Calculations on 2 µm thick silicon with 5 × 10¹⁵ cm⁻³ background doping and S–Ga centers with VASP (PBE, one k-point) yield a first level above the valence edge of 0.685 eV, a last level's depth under the conduction edge of 0.469 eV and a log10 of the dark current of -16.9 A/cm².

Calculations on tellurium in a 4-micron silicon layer with a doping density of 6×10^14 cm^-3 with PBE plus HSE06's difference at one k-point, with HSE06 band edges yield a first level above the valence edge of 0.643 eV and a last level's depth under the conduction edge of 0.210 eV.

Calculations on Te–Ga in 2 µm of silicon, doped to 1e15 cm⁻³ with VASP (PBE, one k-point) yield a first level above the valence edge of 0.836 eV, a last level's depth under the conduction edge of 0.318 eV and a log10 of the dark current of -19.6 A/cm².

With VASP (PBE, one k-point), we obtain for the O–Ge pair in 8-µm-thick silicon with a doping concentration of 3×10¹⁴ cm⁻³ a first level above the valence edge of 0.694 eV, a last level's depth under the conduction edge of 0.461 eV and a log10 of the dark current of -15.7 A/cm².

With VASP (PBE, full mesh), we obtain for the Te–Al pair in 4-µm-thick silicon with a doping concentration of 6×10¹⁴ cm⁻³ a first level above the valence edge of 0.866 eV, a last level's depth under the conduction edge of 0.288 eV and a log10 of the dark current of -19.8 A/cm².